First-principles data

crystal, system, theory, remark, result
clean W(110), "MoCl5 adsorbed on a full inhibitor layer of benzotriazole (bound by benzotriazole → C6H5N3*; 2.0 per nm²), less one molecule per cell,, 1.48 nm² cell, gas at 10 Pa", transition-state theory on rev-vdW-DF2//r2SCAN+rVV10, not checked against measurements; with estimated vibrations, "log10 θ_mol,eq (fractional, non-reactive) at 400 °C 0.0"
clean Ru(0001), "H2 adsorbed on a full inhibitor layer of ethanol (bound by EtOH → C2H5O* + ½ H2; 5.7 per nm²), 1.57 nm² cell, gas at 10 Pa", transition-state theory on rev-vdW-DF2//r2SCAN+rVV10, r2SCAN+rVV10 missed its lab check on layers' densities and losses; includes a rearrangement of the surface; the adsorbed molecule has a nearly broken bond, "log10 θ_mol,eq (fractional, non-reactive) at 250 °C -9.2"
amorphous SiO2 surface with an OH density of 4.1 nm⁻², "bis(acetylacetonato)dicarbonylruthenium adsorbed on a full inhibitor layer of acetic acid (bound by AcOH + OH* → C2H3O2* + H2O; 3.4 per nm²), 1.45 nm² cell, gas at 10 Pa", transition-state theory on r2SCAN+rVV10, not checked against measurements; crowded by its periodic images; one patch of a glass that a learned potential made; the slab has a lower form; with estimated vibrations, "log10 θ_mol,eq (fractional, non-reactive) at 250 °C -5.5"
a-Si3N4 with 4.3 NH2/nm² and 4.3 NH/nm², "Mo(CO)6 adsorbed on a full inhibitor layer of butanal (bound by butanal → C4H8O*; 0.9 per nm²), 1.16 nm² cell, gas at 10 Pa", transition-state theory on optB88-vdW//r2SCAN+rVV10, not checked against measurements; one patch of a glass that a learned potential made; the slab has a lower form; with estimated vibrations, "log10 θ_mol,eq (fractional, non-reactive) at 250 °C -6.1"
amorphous HfO2 surface with an OH density of 6.7 nm⁻², "HfCl4 adsorbed on a full inhibitor layer of hexanethiol (bound by HexSH + OH* → C6H13S* + H2O; 4.2 per nm²), less one molecule per cell,, 1.19 nm² cell, gas at 10 Pa", transition-state theory on r2SCAN+rVV10, not checked against measurements; one patch of a glass that a learned potential made; with estimated vibrations, "log10 θ_mol,eq (fractional, non-reactive) at 250 °C 0.0"
"TiN(111) capped by 1 ML O in the next-layer N positions, with one in three O bearing H", "H2 adsorbed, 0.93 nm² cell, gas at 10 Pa", transition-state theory on optB88-vdW//r2SCAN+rVV10, not checked against measurements, "log10 θ_mol,eq (fractional, non-reactive) at 250 °C -7.4"
bare Cu(111), "bis(cyclopentadienyl)dihydridomolybdenum adsorbed, 0.88 nm² cell, gas at 10 Pa", transition-state theory on optB88-vdW//r2SCAN+rVV10, not checked against measurements, "log10 θ_mol,eq (fractional, non-reactive) at 250 °C -1.7"
clean Mo(110), "Mo(CO)6 adsorbed on a full inhibitor layer of trimethoxy(phenyl)silane (bound by SiPh(OMe)3 → SiC9H13O3* + ½ H2; 1.3 per nm²), less one molecule per cell,, 1.54 nm² cell, gas at 10 Pa", transition-state theory on rev-vdW-DF2//r2SCAN+rVV10, not checked against measurements; the adsorbed molecule has taken so much charge that it has all but reacted; with estimated vibrations, "log10 θ_mol,eq (fractional, non-reactive) at 250 °C 0.0"
amorphous Al2O3 surface with an OH density of 7.2 nm⁻², "bis(tert-butylimido)bis(dimethylamido)molybdenum adsorbed on a full inhibitor layer of butylphosphonic acid (bound by BuPO3H2 + OH* → PC4H10O3* + H2O; 5.4 per nm²), less one molecule per cell,, 1.11 nm² cell, gas at 10 Pa", transition-state theory on HSE06-D3(BJ)//r2SCAN+rVV10, not checked against measurements; crowded by its periodic images; one patch of a glass that a learned potential made; the reference layer relaxed to a lower form; the slab has a lower form; with estimated vibrations, "log10 θ_mol,eq (fractional, non-reactive) at 250 °C -8.2"